{"compound": "hexagonal FeGe", "space_group": "P6/mmm", "method": "HSE", "elastic stiffness coefficient c13 [GPa]": 21.38, "elastic stiffness coefficient c33 [GPa]": 207.0, "elastic stiffness coefficient c44 [GPa]": 39.27, "maximum local spin moment [μ_B]": 2.916, "ν (Hill average)": 0.222, "longitudinal wave velocity of the polycrystalline aggregate [km/s]": 4.985, "measured": "ordered moment 1.67 μB (hexagonal, for Fe, 4.2 K)"}
{"compound": "FeSb2O6", "space_group": "P-31m, no. 162", "system": "P-31m order with 67% unlike pairs", "method": "GGA-PBEsol", "electronic density of states near the Fermi level (within about 0.4 eV) [states/eV per atom]": 0.366, "spin polarisation in the vicinity of the Fermi level [%]": -94.92, "maximum local spin moment [μ_B]": 3.667}
{"compound": "CuNbO3", "space_group": "R-3", "method": "GGA-PBEsol", "optical transition energy (median) [eV]": 2.509}
{"compound": "CoB2", "space_group": "Pmmn", "method": "GGA-PBEsol", "electronic density of states near the Fermi level (within about 0.2 eV) [states/eV per atom]": 0.658}
{"compound": "InAl3As2P2", "space_group": "Pm", "method": "r²SCAN", "volume [Å³ per atom]": 22.9}
{"compound": "MgPbZn2Se4", "space_group": "I-42m, no. 121", "method": "HSE", "computed smallest valence-to-conduction band gap at the same k-point [eV]": 2.598, "harmonic average of the effective mass of holes over crystal directions [mₑ]": 0.729}
{"compound": "Cr2Pd3Pt5", "space_group": "Pm, no. 6", "system": "spins alternating (001) planes", "method": "r²SCAN", "theoretical density [g/cm3]": 15.63, "mean NN distance [Å]": 2.741}
{"compound": "MoMnIrGe", "space_group": "F-43m, no. 216", "system": "+2% uniaxial strain along [001]", "method": "DFT-LDA", "electronic density of states near the Fermi level (within about 0.2 eV) [states/eV per atom]": 0.356, "average Fermi velocity [10⁵ m/s]": 3.392, "spin polarisation in the vicinity of the Fermi level [%]": 31.99, "maximum local spin moment [μ_B]": 2.535, "magnetocrystalline anisotropy energy (MAE, easy axis positive) [meV per atom]": 0.043, "magnetocrystalline anisotropy energy per unit volume (positive values favor an easy axis) [MJ/m³]": 0.517}
{"compound": "Pt5Cu", "space_group": "Cmmm", "method": "WC", "electronic density of states near the Fermi level (within about 0.2 eV) [states/eV per atom]": 1.021}
{"compound": "Ga6AlP6As", "space_group": "R3m, no. 160", "method": "GGA-PBEsol", "harmonic average of the effective mass of holes over crystal directions [mₑ]": 0.241}
{"compound": "Cs3MoO3H3", "space_group": "R3, no. 146", "method": "PET-MAD-S 1.6+D3(BJ) (machine-learned potential)", "wavenumber of the lowest-lying optical phonon at the Brillouin zone centre (negative if imaginary) [cm-1]": 59.80}
{"compound": "Ti4Co3IrBi4", "space_group": "P-43m, no. 215", "method": "PET-OMat-S (machine-learned potential)", "longitudinal wave velocity of the polycrystalline aggregate [km/s]": 4.414, "aggregate shear-wave velocity VS [km/s]": 2.311, "Debye temperature from elastic wave velocities [K]": 288.3}
{"compound": "HfTiRh6In4", "space_group": "Amm2, no. 38", "system": "-1% biaxial strain in the (001) plane", "method": "r²SCAN", "unit cell dimension a [Å]": 6.735, "lattice parameter b [Å]": 4.339, "c lattice constant [Å]": 13.30, "theoretical density [g/cm3]": 11.13, "mean NN distance [Å]": 2.710, "shortest bond length from Rh to its first coordination sphere [Å]": 2.667}
{"compound": "Au4Pd4Ge", "space_group": "I4/mmm", "method": "r²SCAN", "elastic stiffness coefficient c33 [GPa]": 161.5, "elastic stiffness coefficient c44 [GPa]": 36.83, "ν (Hill average)": 0.406, "longitudinal wave velocity of the polycrystalline aggregate [km/s]": 3.611, "aggregate shear-wave velocity VS [km/s]": 1.438, "Debye temperature from elastic wave velocities [K]": 191.6}
{"compound": "NiPd3InSn", "space_group": "P3m1, no. 156", "method": "MACE-MPA-0 (machine-learned potential)", "volume [Å³ per atom]": 16.5}
{"compound": "PbMgPF", "space_group": "P4/nmm, no. 129", "method": "r2SCAN+rVV10", "volume [Å³ per atom]": 19.5}